monoclinic Ge2HfO8Si (space group P2/m, No. 10) by PET-OMat-S (machine-learned potential) => lowest q = 0 optical phonon frequency ν_opt (minus sign if imaginary) 115.2 cm-1, lattice thermal conductivity at 300 K, averaged over x, y and z 14.23 W/mK, average κL at 300 K (isotopically pure) 14.46 W/mK